{"compound": "a-InGaZnO₄ cooled at a rate of 270 × 10¹² K/s", "system": "Zn atom (neighbours O at 1.97, 1.99, 2.08, 2.11 and 2.27 Å; H at 1.83 Å; nearest metal Zn at 3.12 Å; 1.83 Å from the defect) at interstitial H (charge 0; as H on metal; nearest metals Zn at 1.8 Å, Ga at 2.0 Å, Zn at 2.7 Å, In at 3.1 Å and Ga at 3.1 Å)", "method": "HSE06 on r2SCAN geometries", "remark": "a learned potential made the glass; the structure isn't a minimum in HSE06; this form is never the stable one in HSE06", "N_s↑ − N_s↓ in the atom's PAW sphere [electrons]": -0.010, "p-projected spin density integrated over the atomic PAW sphere [electrons]": 0.004, "net spin of d character in the atom's projector augmented-wave sphere [electrons]": 0.051}